DFT results

crystal; functional; remark; BDE at 0 K [eV]
gas-phase dissociation GaMe2(PH3) → GaMe2 + PH3; CCSD(T)//ωB97X-D3(BJ); not checked against measurements; 0.28
gas-phase dissociation Ru(CO)3(NMe3) → Ru(CO)3 + NMe3; B2GP-PLYP-D3(BJ)//ωB97X-D3(BJ); not checked against measurements; 1.81
the gas-phase dissociation InMe(OEt) → In(OEt) + CH3; B2GP-PLYP-D3(BJ)//ωB97X-D3(BJ); not checked against measurements; 0.53
gas-phase dissociation ZnEt2(OH2) → ZnEt2 + H2O; ωB97M-V//ωB97X-D3(BJ); not checked against measurements; 0.23
cleavage of the TiCl₂(OH)–OH bond in gas-phase TiCl₂(OH)₂; r2SCAN-D4//ωB97X-D3(BJ); not checked against measurements; 4.59
gas-phase bond fission of InFI₂ yielding InI₂ + F; PBE0-D3(BJ)//ωB97X-D3(BJ); not checked against measurements; 4.27
gas-phase dissociation Mg(OH)(OiPr) → Mg(OiPr) + OH; B2GP-PLYP-D3(BJ)//ωB97X-D3(BJ); not checked against measurements; 4.58
gas-phase dissociation TiMeF2 → TiMeF + F; CCSD(T)//ωB97X-D3(BJ); not checked against measurements; 6.61